Crystal; Method; Remark; E_segr vs the same defect in bulk RuAl (<0 = bound) [eV]
diffusion of the interstitial H along the Σ7 (321)[-111] symmetric tilt grain boundary in CsCl-type RuAl; DFT (PBEsol); not checked against measurements; -0.43